When a Zn atom (bonded to 5 O; to 4 O without the defect; 2.34 Å from the defect) at interstitial H (charge +1; as a hydroxyl; nearest metals Zn at 2.3 Å, In at 2.5 Å, Zn at 2.7 Å, Zn at 2.7 Å and Zn at 2.8 Å) in amorphous oxide of In and Zn in the atomic ratio 1:3 is calculated with DFT-r2SCAN (remark: such values missed their lab check; a learned potential made the glass; includes a lasting rearrangement of the glass), the QCC C_Q for Zn-67 is -12.0 MHz and the ηQ is 0.67.
We ran LAK on r2SCAN geometries on a Zn atom (bonded to 4 O; 3.97 Å from the defect) at an O vacancy (charge 0; the missing O was bonded to 1 Ga and 2 Zn; nearest metals Zn at 1.7 Å, Ga at 1.9 Å, Zn at 2.5 Å, Zn at 3.3 Å and Ga at 3.8 Å) in amorphous InGaZnO4 of low density (5.53 g/cm³) (remark: such values missed their lab check; a learned potential made the glass; it may ionize in a larger cell) and found that its QCC C_Q for Zn-67 is -21.1 MHz.
When a Zn atom (bonded to 4 O; 2.63 Å from the defect) at interstitial H (charge -1; as a hydroxyl; nearest metals Zn at 2.5 Å, Ga at 2.5 Å, In at 2.6 Å, Zn at 2.6 Å and Zn at 2.9 Å) in amorphous phase of In-Ga-Zn-O with 1:3:6 cation stoichiometry is calculated with LAK on r2SCAN geometries (remark: such values missed their lab check; a learned potential made the glass; metals trap two of the electrons, and in HSE06 such forms are almost never as stable as charge +1; includes a lasting rearrangement of the glass), the QCC C_Q for Zn-67 is 20.5 MHz.
We ran DFT-r2SCAN on a Zn atom (bonded to 4 O; 3.25 Å from the defect) at interstitial H (charge -1; as H on metal; nearest metals Zn at 1.6 Å, Ga at 2.6 Å, Zn at 2.6 Å, Zn at 3.0 Å and Ga at 3.1 Å) in amorphous oxide of Ga and Zn in the atomic ratio 1:1 (remark: such values missed their lab check; a learned potential made the glass; usually not the lowest form at this charge) and found that its QCC C_Q for Zn-67 is 16.8 MHz and its ηQ is 0.85.
When a Zn atom (bonded to 4 O; to 5 O without the defect; 3.43 Å from the defect) at interstitial H (charge -1; as a hydroxyl; nearest metals In at 2.2 Å, Zn at 2.4 Å, Zn at 2.5 Å, In at 2.5 Å and In at 2.9 Å) in amorphous phase of In-Ga-Zn-O with 5:1:6 cation stoichiometry is calculated with LAK on r2SCAN geometries (remark: such values missed their lab check; a learned potential made the glass; metals trap two of the electrons, and in HSE06 such forms are almost never as stable as charge +1; includes a lasting rearrangement of the glass), the QCC C_Q for Zn-67 is -16.9 MHz.